First-principles data

IrFeMoSi (R3m, #160) was studied in DFT-r2SCAN, where its total magnetic moment per atom equals 0.0 μB per atom.

Within DFT-HSE06, FeAuClBr3 (P1, #1) is found to have a total magnetic moment per atom of 0.0 μB per atom.

α-oxygen (O) (-1% uniaxial strain parallel to [010]) was studied in BEEF-vdW (remark: doubtful: a reported test of magnetic order or of stability may not show what is said of it), where its total magnetic moment per atom equals 1.0 μB per atom.

MoPt2S4Te2 (C2/m) was studied in DFT-PBEsol (remark: doubtful: it relaxed to a cell whose proportions differ from the given one's by over 8%), where its total magnetic moment per atom equals 0.1 μB per atom.

Experimentally, unstrained LaFeO3 (orthorhombic perovskite, Pnma) has a saturation moment per atom of 0.0088 μB (single crystal, in a saturating field, weak ferromagnetic moment of canted antiferromagnet). Within DFT-PBEsol, LaFeO3 (Pm-3m) (on the lattice of LaAlO3) is found to have a total magnetic moment per atom of 0.5 μB per atom.

Within DFT-PBEsol, Co6Ru (C2/m, #12) ((100) biaxial strain, ε = +1%) (remark: doubtful) is found to have a total magnetic moment per atom of 1.3 μB per atom.

SrRuFeO6 (P-31c) was studied in B3LYP, where its total magnetic moment per atom equals 0.7 μB per atom.

SnV2TiS8 (P2/m, #10) was studied in optB86b-vdW, where its total magnetic moment per atom equals 0.1 μB per atom.

MoCrO3 (R-3c, #167) was studied in DFT (LDA), where its total magnetic moment per atom equals 0.7 μB per atom.

GaMnInBr6 (P312, #149) was studied in DFT-HSE06, where its total magnetic moment per atom equals 0.6 μB per atom.

Within DFT-r2SCAN, U2Pt2In (P4/mbm) (remark: not the ground state) is found to have a total magnetic moment per atom of 1.0 μB per atom.

AlNdSi2 (P-3m1, #164) ((0001) biaxial strain, ε = +1.6%) was studied in GAM, where its total magnetic moment per atom equals 0.9 μB per atom.

Within DFT-r2SCAN, Pt2PdCo2 (C2/m, #12) (at the lattice parameters of Co2PdNi2) is found to have a total magnetic moment per atom of 1.0 μB per atom.

Within DFT-PBEsol, ordered Hf1.5Ti0.5Cu3 (Amm2, #38) (at the lattice parameters of Hf3TiPt6) is found to have a total magnetic moment per atom of 0.1 μB per atom.

Within MS0, SnFeLaSrO6 (Pc, #7) (remark: not the ground state) is found to have a total magnetic moment per atom of 0.5 μB per atom.

Within DFT-PBEsol, SrCa3Ni4 (P3m1) is found to have a total magnetic moment per atom of 0.0 μB per atom.